Crystal & Symmetry & Case & Functional & Maximum distance from As to its first-shell neighbors [Å] & Mean ε$_{trans}$ [%] \\
\hline
FeAs2 & Pnnm & +1.5% uniaxial strain along [100] & PBEsol & 2.525 & -0.405 \\